AlO4P (I-4) by the RPA on two polymorphs => random-phase approximation (RPA) correction to the energy with respect to the initial structure 0.0 meV atom⁻¹, RPA energy relative to the starting structure 0.0 meV atom⁻¹, extra stabilisation relative to the starting phase due to the random phase approximation 0.0 meV atom⁻¹